HSE06 run on TaRhCuGa in F-43m, No. 216 finished: calculated band gap = 0.4 eV